Simulation summary

compound & space group & system & theory & remark & result \\
\hline
Ca2AuN & R3m & - & WC & doubtful: it includes the strain energy of another functional's geometry & E_form -0.92 eV/atom \\
InGa3SbAs3 & Amm2 & - & r2SCAN+D3(BJ) & - & volume 25.2 Å³/atom \\
NbAu2 & I4/mmm & - & HSEsol & - & D(E) averaged from about 0.2 eV below to about 0.2 eV above EF 0.433 states/eV per atom; ⟨vF⟩ 5.437 10⁵ m/s \\
B3AlPSb3 & R3m & - & r²SCAN & - & E_form 0.31 eV/atom \\
InGa5PSb5 & P3m1 & - & r²SCAN & - & theoretical density 5.379 g/cm^3; average distance from each atom to its closest neighbor 2.601 Å; unit-cell parameter a 4.294 Å; length of lattice vector c 21.33 Å; average of the 4 shortest interatomic distances from the Sb site 2.669 Å \\
MnIrO3 & R-3 & - & r²SCAN & not the ground state & D(E) averaged from about 0.2 eV below to about 0.2 eV above EF 0.784 states/eV per atom; largest local magnetic moment (spin contribution) 3.872 μ_B \\
Ti6InGaN2 & Fm-3m & - & vdW-DF3-opt1 & - & calculated band gap Eg 0.00 eV \\
TiSi5C6 & P3m1 & - & HSE & - & calculated minimum direct band gap 2.314 eV; hole conductivity effective mass (directional harmonic mean) 0.727 m₀; Voigt–Reuss–Hill shear modulus 104.2 GPa; VRH Young's modulus 269.9 GPa; elastic stiffness coefficient c11 470.2 GPa; elastic stiffness coefficient c12 113.9 GPa \\
CrIr3 & Pm-3m & - & LDA (VWN) & - & calculated band gap Eg 0.00 eV \\
Co4Ag & Immm & - & GGA-PBEsol & - & theoretical density 9.693 g/cm^3; average distance from each atom to its closest neighbor 2.417 Å; average nearest-neighbor distance around Ag (CN = 12) 2.659 Å \\
Hf2SnS3Se3 & P3m1 & - & rVV10 & without LO-TO splitting & highest Γ-point phonon frequency 325 1/cm \\
Sn5Ge2Pb3 & Imm2 & - & MACE-MPA-0 (machine-learned potential) & - & Voigt–Reuss–Hill shear modulus 5.43 GPa; VRH Young's modulus 15.45 GPa; VRH Poisson's ratio 0.423; longitudinal wave speed cL in a polycrystal 2.508 km s⁻¹; polycrystalline shear wave velocity 0.918 km s⁻¹; θD from elastic constants 94.81 K \\
Ti3TaIn2 & P4/mmm & under an applied pressure of 2.5 GPa & GGA-PBEsol & without LO-TO splitting & highest Γ-point phonon frequency 256 1/cm \\
CaLaPdGa & F-43m & - & HSEsol & - & frequency of the lowest Γ-point optical mode (negative values denote imaginary frequencies) 47.36 1/cm \\
Cs3F2Br & P-3m1 & on the lattice of Cs3F2Cl & r²SCAN & - & static k value 6.8 \\
InAlPSb & P2221 & - & HSE & - & calculated band gap Eg 0.95 eV \\